PET-OMat-S (machine-learned potential) predicts that Sc2RuCd2 (I4/mmm, No. 139) has a formation energy from the elements of -0.42 eV/atom. DFT-HSE06 gives HfHgS2 (R-3m) (remark: doubtful: it includes the strain energy of another functional's geometry) a formation energy from the elements of -1.29 eV/atom. DFT-r2SCAN predicts that FrAu3S2 (P-3m1) has a formation energy from the elements of -0.57 eV/atom. DFT-HSE06 predicts that LiRh2NiC (P4/mmm) has a formation energy from the elements of -0.14 eV/atom. PET-MAD-S 1.6 (machine-learned potential) predicts that CdZnSSe (P3m1) has a formation energy from the elements of -0.85 eV/atom. DFT-HSE06 gives Mg2AlNbO6 (Fm-3m, No. 225) a formation energy from the elements of -2.47 eV/atom. DFT-PBEsol gives Sr2Ni3 (P-3m1, No. 164) a formation energy from the elements of -0.08 eV/atom. DFT-PBEsol gives ZrNi2Sb (P63/mmc, No. 194) a formation energy from the elements of -0.62 eV/atom.